Calculated properties

- InGaSSe in Cm, (001)-plane biaxial strain: -1.5%: HSE06+D3(BJ) computed direct band gap 2.510 eV
- Hf₂CrN₃ in Immm, (001)-plane biaxial strain: +0.75%: MACE-MPA-0 (machine-learned potential) lowest zone-center optical phonon frequency (negative if imaginary) 102.3 cm⁻¹
- tantalum monoxide (TaO) in P4/nmm, +2.4% axial strain in the [001] direction: DFT-LDA computed band gap 0.0 eV
- wolframite-type InVO4 in P2/c: WC computed band gap 1.7 eV
- InGa2N3 in Imm2, -1% biaxial strain in the (100) plane: r²SCAN computed band gap 1.2 eV
- K₆Au₄BrCl in I4/mmm: DD-RSH-CAM computed band gap 0.9 eV
- Zn₃CdSSe₃ in R3m: r2SCAN+SOC (remark: doubtful) DOS near EF (about ±0.2 eV) 0.199 states/eV per atom
- Al5AsSb4 in R3m, +3% uniaxial strain along [1-100]: GGA-PBEsol E_strained − E_unstrained 6.202 meV atom⁻¹, tension-positive uniaxial stress 2.389 GPa
- CaHgBr₂ in R3̄m: r²SCAN CBM effective mass 0.57 m0
- ZrRhCoAl in F4̄3m: vdW-DF2 (remark: not the ground state) formation enthalpy -0.7 eV per atom
- Ti₆HfSiC₄ in P6̄m2: HSE12s average volume per atom 13 A^3/atom
- AgYSSe in R3m: HSE crystal density 5.589 g cm⁻³, average nearest-neighbor distance ⟨dNN⟩ 2.803 Å, cell parameter a 4.071 Å, c-axis lattice parameter 19.12 Å, mean Ag-site bond distance (CN = 6) 2.875 Å